r2SCAN ΔSCF on r2SCAN+rVV10 geometries gives a surface Co atom (bonded to 9 Co, and to Cl of the adsorbate; 0.1 Å above the adsorbate-free surface's top heavy atom; one of 4 alike) beside intact adsorbed ZrCl4 on bare Co(0001) (coverage 1.19 per nm²) (remark: its lab check passed, but had no case like this; its calibration, in a metal, may not carry over; about the mean of a spin-split line) a Co 2p3/2 BE (vs. EF, one-point calibration to experiment) of 778.24 eV.
PBEsol ΔSCF on r2SCAN+rVV10 geometries predicts that a surface Co atom (bonded to 7 Si, and to I of the adsorbate; 0.5 Å below the adsorbate-free surface's top heavy atom; one of 2 alike) beside intact adsorbed TiI4 on adsorbate-free (111) surface of CoSi2 with Si/Co/Si as its top three atomic layers (0.91 nm⁻² coverage) (remark: its lab check passed, but had no case like this; partly dissociated, with a bond stretched by over 18%; its calibration, in a metal, may not carry over; at best metastable, as a reacted form is lower) has a Co 2p3/2 BE (vs. EF, one-point calibration to experiment) of 778.39 eV.
PBEsol ΔSCF on r2SCAN+rVV10 geometries predicts that a Co atom (bonded to 5 C and Co, and to Al of the surface) of intact adsorbed dicobalt hexacarbonyl tert-butylacetylene on clean α-Al2O3(0001) slab (0.73 nm⁻² coverage) (remark: its lab check passed, but had no case like this; its calibration, in a metal, may not carry over; a bond of the surface opens; less sure, as electrons probably drifted into a level that the hole pulls down; less sure for a transition metal in a compound) has a binding energy Eb of the cobalt 2p3/2 level with respect to the vacuum level of the surface without adsorbates (calibrated to one measured line) of 786.77 eV.